Calculated properties

## As2SSc3 [Immm, orthorhombic], -2% biaxial strain in the (100) plane
r2SCAN results
volume: 19.0 Å³ per atom

## Mo4Nb2Ru [R3m, rhombohedral]
r2SCAN results
volume: 15.9 Å³ per atom

## CuNiRu [P4mm, tetragonal]
HISS results
remark: doubtful
volume: 13.0 Å³ per atom

## K3ClBr2 [P-3m1], at 0.5 GPa
PET-MAD-S 1.6 (machine-learned potential) results
volume: 33.4 Å³ per atom

## Mo3NbTa2 [Amm2, orthorhombic]
PET-OMAD-S (machine-learned potential) results
volume: 16.4 Å³ per atom

## ordered LaW2Si0.5Ge1.5C [I4mm, tetragonal], -0.8% uniaxial strain along [110]
r2SCAN results
volume: 16.7 Å³ per atom

## CuMgPbPt [F-43m, cubic]
HSE06 results
volume: 17.7 Å³ per atom

## Pb3SSe2TeZn [Amm2, orthorhombic]
PET-OMAD-S (machine-learned potential) results
volume: 28.6 Å³ per atom

## scheelite O4SrW [I41/a, tetragonal]
MACE-MPA-0 (machine-learned potential) results
volume: 15.4 Å³ per atom

## ordered In0.5Al0.5P0.5As0.5 [Pmm2, orthorhombic], +1% biaxial strain in the (001) plane
PET-OMAD-S (machine-learned potential) results
volume: 24.2 Å³ per atom

## ordered In0.5Ga0.5N [P-4m2, tetragonal], at 5 GPa
PBEsol results
volume: 12.9 Å³ per atom

## Ga2Te5 [I4/m, tetragonal], +2.25% uniaxial strain along [100]
HSE12 results
volume: 33.3 Å³ per atom

## AgAu2Cu3In2 [C222, orthorhombic]
HSE06 results
volume: 16.5 Å³ per atom

## Hf2Se6Ti [R-3, rhombohedral]
HSE06+D3(BJ) results
volume: 22.6 Å³ per atom

## Cu2Ti [Cmcm, orthorhombic]
PBEsol results
volume: 12.8 Å³ per atom

## ordered Ga0.8Al0.2P0.8As0.2 [I-4m2, tetragonal]
MACE-MPA-0 (machine-learned potential) results
volume: 21.4 Å³ per atom